Computed values

1,3-dimethylimidazol-2-ylidene adsorbed on bare W(110), molecular adsorption, coverage 0.88 nm⁻² by rev-vdW-DF2 => shortest C(adsorbate)-W(surface) bond length 2.12 Å